Calculated properties

| Crystal | Case | Functional | Remark | V_rel (q = -3, E_F = VBM) [Å^3] | Relaxation volume of the defect with charge -3, electron chemical potential at the CBM [Å^3] |
|---|---|---|---|---|---|
| GaAs | complex of Sc replacing Ga and a Ga vacancy defect, in the most stable geometry along its diffusion pathway | DFT-PBEsol | a rival form or path lies close; the same calculation in r2SCAN missed its lab check | -9.5 | -60.9 |